First-principles data

monoclinic Sr₄HfRu₃O₁₂ (P2₁/c) by DFT (r2SCAN) -> heat of formation -2.45 eV/atom
arsenopyrite-type RhSb₂ by DFT (r2SCAN) -> heat of formation -0.51 eV/atom
orthorhombic Cs₂TiTe₃ (Cmcm) by DFT-PBE -> heat of formation -0.90 eV/atom
monoclinic La₂ThSnS₆ (P2₁/m) by r2SCAN+rVV10 -> heat of formation -2.04 eV/atom